First-principles data

compound, symmetry, system, theory, remark, result
orthorhombic rubidium silver selenide (RbAgSe4), P2_12_12_1, "substitutional N on the Se site, on the 4a site, fractional coordinates 0.14, 0.36, 0.82", r2SCAN+rVV10 with HSE06 band edges, -, charge-state transition level (+1/0) referenced to the VBM 0.36 eV; charge-state transition level (+1/0) under the CBM 1.58 eV; charge-state transition level (0/-1) referenced to the VBM 1.11 eV; charge-state transition level (0/-1) under the CBM 0.83 eV
orthorhombic strontium manganese oxide (Sr4Mn3O10), Cmce, "(001) surface plane, terminated by half a layer of O, with SrMnO2 beneath, from the bulk band edges", HSE06 hybrid DFT, -, CBM depth below vacuum 3.4 eV
orthorhombic CH5MnO4P, Pnma, -, r2SCAN+rVV10, -, calculated 1L band gap 3.55 eV; calculated minimum direct band gap of the monolayer 3.65 eV
rhombohedral CdIn4P4S, R3m, "(01-120) surface plane, CdIn4P4S-terminated, with CdIn4P4S beneath, from the bulk band edges", r2SCAN+rVV10, -, IP 5.3 eV
monoclinic Bi2O2(SO4), C2/c, "substitutional F on the O site, on the 8f position with (x, y, z) = (0.25, 0.47, 0.62)", DD-RSH-CAM, -, charge-state transition level (+1/-1) referenced to the VBM 3.96 eV; charge-state transition level (+1/-1) under the CBM 0.85 eV
tetragonal ruthenium monosulfide, P4/nmm, -, r2SCAN+rVV10, -, E_form -0.4 eV atom⁻¹
Ba3SiO5, I4/mcm, "Ba vacancy, site 8h at 0.18 0.68 0, in the growth that favours it most", r2SCAN with HSE06 band edges, further charges may be stable, formation energy at the VBM for charge state -1 3.08 eV; formation energy at the VBM for charge state -2 4.28 eV
C20H44Li2N4, P-1, "(100) surface, ending in H (out of 3 H) over 2 H (out of 3 H) and CH, from the bulk band edges", r2SCAN+rVV10, -, CBM depth below vacuum 0.2 eV